First-principles data

formula & space group & system & theory & result \\
\hline
RuCoNiSi6 & I4mm & at 4.5 GPa & GGA-PBEsol & average volume per atom 13 A^3/atom \\
CSi7 & #38 & under 1.5 GPa & GFN1-xTB (tight binding) & average volume per atom 19 A^3/atom \\
BiRu2AsO6 & #146 & biaxially strained by -0.5% in the (0001) plane & GGA-PBEsol & average volume per atom 12 A^3/atom \\
RbInZr2O6 & #121 & - & LDA & electron effective mass 0.45 mₑ \\